Computed values

gaseous SiMe(OH)3, name: trihydroxy(methyl)silane | G0W0@ωB97X-D3(BJ)//ωB97X-D3(BJ) (remark: not checked against measurements) | E_B of occupied level 10 (numbered from the HOMO, degenerate levels grouped) 22.9 eV | E_B of occupied level 11 (numbered from the HOMO, degenerate levels grouped) 31.3 eV | E_B of occupied level 12 (numbered from the HOMO, degenerate levels grouped) 32.1 eV
gaseous CF3CHFCHF2, name: 1,1,1,2,3,3-hexafluoropropane | G0W0@ωB97X-D3(BJ)//ωB97X-D3(BJ) (remark: not checked against measurements) | E_B of occupied level 10 (numbered from the HOMO, degenerate levels grouped) 20.1 eV | E_B of occupied level 11 (numbered from the HOMO, degenerate levels grouped) 21.0 eV | E_B of occupied level 12 (numbered from the HOMO, degenerate levels grouped) 21.0 eV | E_B of occupied level 13 (numbered from the HOMO, degenerate levels grouped) 22.9 eV | E_B of occupied level 14 (numbered from the HOMO, degenerate levels grouped) 24.4 eV | E_B of occupied level 15 (numbered from the HOMO, degenerate levels grouped) 26.9 eV
gaseous (CH2SiH2)3, name: 1,3,5-trisilacyclohexane | G0W0@ωB97X-D3(BJ)//ωB97X-D3(BJ) (remark: not checked against measurements) | E_B of occupied level 10 (numbered from the HOMO, degenerate levels grouped) 22.0 eV | E_B of occupied level 11 (numbered from the HOMO, degenerate levels grouped) 23.1 eV
gaseous CHF2CHF2, name: 1,1,2,2-tetrafluoroethane | G0W0@ωB97X-D3(BJ)//ωB97X-D3(BJ) (remark: not checked against measurements) | E_B of occupied level 10 (numbered from the HOMO, degenerate levels grouped) 20.1 eV | E_B of occupied level 11 (numbered from the HOMO, degenerate levels grouped) 20.1 eV | E_B of occupied level 12 (numbered from the HOMO, degenerate levels grouped) 20.5 eV | E_B of occupied level 13 (numbered from the HOMO, degenerate levels grouped) 23.1 eV | E_B of occupied level 14 (numbered from the HOMO, degenerate levels grouped) 25.9 eV | E_B of occupied level 15 (numbered from the HOMO, degenerate levels grouped) 38.4 eV
gaseous PCl2(SH), name: dichloro(sulfanyl)phosphine | G0W0@ωB97X-D3(BJ)//ωB97X-D3(BJ) (remark: not checked against measurements) | E_B of occupied level 10 (numbered from the HOMO, degenerate levels grouped) 23.7 eV | E_B of occupied level 11 (numbered from the HOMO, degenerate levels grouped) 25.5 eV | E_B of occupied level 12 (numbered from the HOMO, degenerate levels grouped) 26.9 eV